Formula	Space group	Method	Em (H_i, lowest-barrier path) [eV]
Mg₃MnO₄	I4/mmm	r2SCAN+U (on a learned potential's structures, which DFT didn't relax again where its forces were small, with any size correction from that potential's own relaxations)	0.432